First-principles data

At the DFT (PBE) level, the (010) facet of iridium molybdenum oxide IrMoO5 (Amm2) (t_film = 5.9 Å) shows a surface energy of 0.7 J/m2.
At the r2SCAN meta-GGA level, the (010) facet of marcasite-type OsP2 (t_film = 14.7 Å) shows a surface energy of 2.0 J/m2.